Computed values

Task: estimate the RPBE ΔSCF on r2SCAN+rVV10 geometries result for a surface Ni atom (bonded to 4 Si, and to C of the adsorbate; 0.1 Å above the adsorbate-free surface's top heavy atom) beside intact adsorbed CpH on clean (010)-oriented NiSi surface (Pnma convention, b shorter than a and c) (adsorbate coverage of 0.89 per nm²) (remark: its lab check passed, but had no case like this; the thin slab distorts; the surface is metastable, as it has a lower form).
Answer: Ni 2p3/2 CLS relative to the substrate component -0.80 eV